- an isolated pair of neutral Mo and Re atoms, lowest electronic state found: scalar-relativistic r2SCAN highest occupied molecular orbital (HOMO) energy at r = 0.8 Å -3.48 eV, highest occupied molecular orbital (HOMO) energy at r = 0.9 Å -3.49 eV, highest occupied molecular orbital (HOMO) energy at r = 1 Å -3.39 eV, highest occupied molecular orbital (HOMO) energy at r = 1.1 Å -3.33 eV, highest occupied molecular orbital (HOMO) energy at r = 1.2 Å -3.42 eV, highest occupied molecular orbital (HOMO) energy at r = 1.3 Å -3.47 eV
- interstitial H near the interface of nitrided SiO2 on 4H-SiC(11-20), 1.5 Å into the amorphous SiO2 from interface 2, bonded to 1 N at charge +1, bonded to 1 Si at charge -1, Fermi level at the VBM of 4H-SiC, against H2 molecules: HISS (remark: one site in one model; not checked against measurements) formation energy (q = -1) 3.97 eV
- a-Ga2O3, Ga atom (bonded to 4 O at 1.80 to 1.89 Å) (the higher in coupling of 2 such), sample 3, generated by quenching, no defect introduced: HSE06 on r2SCAN geometries (remark: such values missed their lab check; a learned potential made the glass) ⁷¹Ga quadrupole coupling constant (C_Q) 24.3 MHz
- gas-phase reaction ScCp2(SiMe3) → ScCp2 + SiMe3: a collision-limit estimate on r2SCAN-D4//PBE0-D3(BJ) (remark: not checked against measurements) upper bound on log10(k∞/s⁻¹) at 200 °C -2.7, upper bound on log10(k∞/s⁻¹) at 300 °C 1.2, upper bound on log10(k∞/s⁻¹) at 400 °C 3.9
- diamond cubic Si (Fd-3m), Ge on Si's site next to S on Si's site, charge +2, atom: S with 3 Si at 2.39 to 2.40 Å and 1 Ge at 2.59 Å, part of the defect: r2SCAN ΔSCF (remark: such values missed their lab check, which had only other elements; one k-point can split like atoms by about 0.3 eV; less sure, as charge may have moved towards the hole) S 2p core-level binding energy shift relative to substitutional S on the Si site in charge state 0 1.27 eV, final-state relaxation contribution to the S 2p BE shift (reference: S on the Si sublattice at charge 0) 0.11 eV
- uncovered amorphous InGaZnO4 surface, etch step *Ga + *OH + HCl(g) → *Ga-Cl + H2O(g) (HCl turning OH into H2O, with its Cl going to Ga; once the site has reacted with 1 HCl), 1.16 nm² supercell: ωB97M-V//r2SCAN+rVV10 (remark: not checked against measurements; one patch of a glass that a learned potential made; other bonds change too) ΔE_rxn (separated reactants → separated products, most favourable site found) -0.68 eV
- Gd–Si co-doped polar o-phase ZrO2 (Pca2_1) with Gd on 12.5% and Si on 6.25% of cation sites, compensated by vacancies on 3.12% of O sites, fully relaxed, single Zr26Gd4Si2O62 SQS: HSE06 (remark: the polar phase is strongly distorted) orientationally averaged static dielectric constant, clamped cell 30.7, static dielectric constant along the long a axis at fixed strain 23.2, static dielectric constant along b at fixed strain 28.1, polar-axis (c) static dielectric constant, strain-clamped 40.8
- thermal NiAl ALD on NiAl(110) with mixed Al/Ni termination (first precursor Ni(Me-amd)2, second precursor Al(C2H5)3), doses: 10 Pa for 2 s then 100 Pa for 10 s, with 5 s purges, Me-amd: N,N'-dimethylacetamidinate: a mean-field microkinetic model on r2SCAN+rVV10//rev-vdW-DF2 (worse than guessing on published processes) (remark: this model missed its lab check; growth from the precursor alone may be false; the precursor already loosens a ligand as it lands; the model has no sink for the precursor's carbon, so any that stays limits growth; no growth of NiAl, with solid AlN favoured; that may be false, as this functional puts deposition too far uphill; not yet steady) net Al loading per cycle at T = 300 °C 0.012 atoms/nm², net Ni loading per cycle at T = 300 °C 0.00 atoms/nm²
- H2O2-induced oxidation in water of the Si–Ge linkage in a SiH(OH)2–GeH3 cluster representing SiGe, 3 additional explicit water molecules, 1 M etchant, stepwise oxidation: LC-ωPBE-D3(BJ)/SMD//B3LYP-D4 (remark: this method missed its lab check; ωB97M-V's barriers for Ge and SiGe are far above those from measured etch rates) ΔG‡ at 25 °C (maximum rise in G from the reactants or any prior minimum) 116.8 kJ mol⁻¹, log10 of the reaction rate per bond in 1/s from the Eyring equation at 25 °C with 1 M etchant -7.7
- perovskite SrTiO3 with 4 Y for Sr and 4 Al for Ti in 8 formula units, one quasi-random cell, stress-free: HSE06 on r2SCAN+rVV10 geometries (remark: not checked against measurements) formation energy relative to 0.5 perovskite SrTiO3 + 0.5 perovskite YAlO3 233.4 meV per formula unit
- ordered PbZr0.5Ti0.5O3 (R3m), arsenic at an interstitial site (As_i): HSE06 (remark: a lower state may be missing; the guest may have taken a host atom's site; a further charge may be stable; this method missed its lab check) lower limit of the stable charge states -3 e
- the reaction MoO2Cl2* → MoOCl2* + O* on Si-terminated Mo3Si(110): harmonic transition-state theory on optB88-vdW//rev-vdW-DF2 (remark: the same calculation in rev-vdW-DF2 missed its lab check on barriers; it probably has a faster way to split) log10 k_fwd (s⁻¹) at 200 °C 6.1, log10 k_fwd (s⁻¹) at 300 °C 7.4, log10 k_fwd (s⁻¹) at 400 °C 8.3, log10 of the site-normalized backward rate constant in s⁻¹ at unit coverages, 300 °C 7.1, log10 of the probability of reaction per surface impingement from the gas at 300 °C 0.0
- amorphous In-Ga-Zn oxide (In:Ga:Zn = 2:2:1), Ga atom (bonded to 4 O at 1.82 to 1.88 Å) (the higher in coupling of 2 such), defect-free, quenched sample 8: LAK on r2SCAN geometries (remark: such values missed their lab check; a learned potential made the glass) ⁷¹Ga quadrupole coupling constant (C_Q) 18.4 MHz
- dangling bond of O3≡Si• type near the SiO2/Si0.75Ge0.25(001) interface (Si0.75Ge0.25 strained to Si), 3.6 Å into the amorphous SiO2 from interface 2, total charge 0, reaction: Si-H + H′2 → Si-H′ + HH′: r2SCAN+rVV10 + transition-state theory with a kT/h prefactor (remark: one path at one site in one model; the same calculation in HSE06 missed its lab check) log10 of the ZPE-corrected forward rate constant in s⁻¹ at 125 °C -16.7, log10 of the ZPE-corrected forward rate constant in s⁻¹ at 400 °C -4.3, log10 of the backward rate constant in s⁻¹, including ZPE correction, at 125 °C -20.9, log10 of the backward rate constant in s⁻¹, including ZPE correction, at 400 °C -6.9
- gaseous BCl(OH)2, name: chlorodihydroxyborane: ωB97X-D3(BJ) zero-point energy 0.970 eV, lowest harmonic vibrational frequency 338 cm-1, max. harmonic vib. freq. 3914 cm-1
- reaction CuCl(NH2)(g) + e⁻ → Cu(NH2)⁺(g) + Cl(g) + 2e⁻: B2GP-PLYP-D3(BJ)//ωB97X-D3(BJ) (remark: not checked against measurements; the double hybrid and the other functionals disagree) 0 K thermochemical threshold energy 10.56 eV